{"compound": "FeNi4Rh", "space_group": "Amm2", "method": "r²SCAN", "site moments (Fe) [μB]": 3.16, "site moments (Rh) [μB]": 0.81}
{"compound": "C10H12CuN4O6S2", "space_group": "P-1", "method": "r2SCAN+rVV10", "site moments (Cu) [μB]": 0.66}
{"compound": "BaSr8Ca3", "space_group": "P-31m", "method": "r²SCAN", "site moments (Ba) [μB]": 0.15}
{"compound": "RbK2GdV2O8", "space_group": "P-3m1", "method": "r²SCAN", "site moments (Gd) [μB]": 6.85}